Simulation summary

[GGA-PBEsol] Mg2Zn4Se3Te3 [P3m1]: electron effective mass = 0.11 electron masses
[GGA-PBEsol] RbCdYBr5Cl [P1]: electron effective mass = 0.57 electron masses